## Co in hcp Ru at the symmetric tilt grain boundary with boundary plane (11-21) and rotation axis [1-100], most stable site, solute coverage of 1 atom per 0.84 nm²
r2SCAN meta-GGA results
shortest Co-Ru distance from the solute: 2.49 Å
Bader charge of the Co solute: 0.24 e
Hirshfeld magnetic moment of the Co solute: 1.76 μB
Voronoi volume of the Co solute: 13.4 Å³